{"compound": "hydroxylated monoclinic HfO2 (-111) facet with 2.3 terminal OH and 2.3 μ-OH groups per nm²", "system": "surface Hf atom (bonded to 7 O; 1.5 Å below the adsorbate-free surface's top heavy atom) beside intact adsorbed O3, surface concentration Γ = 0.76 nm⁻²", "method": "HSE06 ΔSCF on r2SCAN+rVV10 geometries", "remark": "its lab check passed, but had no case like this; less sure for a transition metal in a compound", "ΔE_B(Hf 4f7/2) relative to the substrate line [eV]": 0.35}